Computed values

When RbNaZnF6 in P312 is calculated with HSE (remark: doubtful: a missing or small moment may come from starting with too little spin, or none), the electronic density of states near the Fermi level (within about 0.2 eV) is 1.176 states/eV per atom.